crystal & case & functional & remark & energy of dissociation at 0 K [eV] \\
\hline
gas-phase dissociation C6F14⁺ → n-C4F9 + C2F5⁺ & parent molecule: perfluorohexane & ωB97M-V//ωB97X-D3(BJ) & not checked against measurements & 1.17 \\
gas-phase dissociation MoCpBr⁻ → MoCp + Br⁻ & - & ωB97M-V//ωB97X-D3(BJ) & not checked against measurements & 2.38 \\
the gas-phase dissociation HfCl2(NH2)2⁺ → HfCl(NH2)2 + Cl⁺ & - & ωB97M-V//ωB97X-D3(BJ) & not checked against measurements & 9.16 \\
gas-phase dissociation AuMe(CNMe)⁺ → Au(CNMe)⁺ + CH3 & CNMe: methyl isocyanide & ωB97M-V//ωB97X-D3(BJ) & not checked against measurements & 1.47 \\
Cl loss from TeCl(NH2)⁺ to give Te(NH2)⁺ in the gas phase & - & ωB97M-V//ωB97X-D3(BJ) & not checked against measurements; a ground state's spin is unsure & 2.55 \\
gas-phase dissociation BMe(NH2)2⁺ → BMe(NH2) + NH2⁺ & - & ωB97M-V//ωB97X-D3(BJ) & not checked against measurements & 7.52 \\
gas-phase dissociation InMe(nPr)⁻ → InMe + nPr⁻ & - & ωB97M-V//ωB97X-D3(BJ) & not checked against measurements & 2.24 \\
gas-phase dissociation OEt⁺ (rearranged) → HCHO + CH3⁺ & parent molecule: ethoxyl radical & ωB97M-V//ωB97X-D3(BJ) & not checked against measurements & 4.06 \\
gas-phase dissociation Ir(CNMe)⁺ → Ir + CNMe⁺ & CNMe: methyl isocyanide & ωB97M-V//ωB97X-D3(BJ) & not checked against measurements & 6.81 \\
gas-phase reaction Sn(SiH3)4⁻ → Sn(SiH3)3 + SiH3⁻ & - & ωB97M-V//ωB97X-D3(BJ) & not checked against measurements & 1.83 \\
MoO2F⁻ + F dissociation channel of isolated MoO2F2⁻ & - & ωB97M-V//ωB97X-D3(BJ) & not checked against measurements & 5.41 \\
gas-phase dissociation CoCl2(NCMe)⁻ (in loosely held pieces) → CoCl(NCMe) + Cl⁻ & NCMe: acetonitrile & ωB97M-V//ωB97X-D3(BJ) & not checked against measurements & 2.01 \\